crystal & case & method & IAO charge on Sn [e] & mean intrinsic atomic orbital charge per 1,2,4-triazole ligand [e] & IAO charge per coordinated H2O (avg.) [e] & maximum hydrogen IAO charge [e] \\
\hline
aqueous [Sn(C2H3N3)2(H2O)3]²⁺ & roughly square pyramidal, singlet, ligand bound by 2 ring N, protonated at ring N ×2; ligand, in any protonation state: 1,2,4-triazole & ωB97M-V/SMD//B3LYP-D4 with no outer waters & 1.12 & 0.32 & 0.08 & 0.427 \\